{"formula": "O vacancy with 2 added H near the a-SiO2/a-InGaZnO4 interface (model 2)", "case": "1.2 Å into the amorphous InGaZnO4 from interface 1", "xc": "TASK", "remark": "one site in one model; one charge is only metastable; the passivant doesn't stay bonded at the defect; the defect moves or rebonds away from this site; includes a wider rearrangement of the stack; an unsure charge correction; the same calculation in HSE06 missed its lab check", "E(+4/+3) − E_V, with E_V of amorphous InGaZnO4 [eV]": 4.63}
{"formula": "an O vacancy near the interface of amorphous Al2O3 on amorphous InGaZnO4", "case": "1.2 Å into the amorphous Al2O3 from interface 1", "xc": "TASK", "remark": "one site in one model; a metastable level in HSE06; includes a wider rearrangement of the stack; the same calculation in HSE06 missed its lab check", "E(+1/0) − E_V, with E_V of amorphous InGaZnO4 [eV]": 1.67}